Calculated properties

We ran PBEsol, with HSE06's band energies on K3Au3Sb2 (R-3m) (carriers: electrons) and found that its acoustic phonons' share of the electrons' resistance, to the nearest 5% is 0.0 % and its electrons' density-of-states mass on HSE06's bands is 0.46 mₑ.

We ran PBEsol with the coupling to phonons on Ta$_{4}$GaC$_{3}$ (R-3m) and found that its Sommerfeld coefficient γ is 13.96 mJ/(mol K²).

When LiTlO$_{2}$ (Fd-3m) is calculated with r2SCAN meta-GGA, the density is 8.34 g/cm³, the energy above competing phases is 45 meV/atom and the cohesive energy is 3.54 eV/atom.

When KCu$_{2}$NbS$_{4}$ (Ama2) is calculated with r2SCAN+rVV10, the electron effective mass is 2.45 m_e.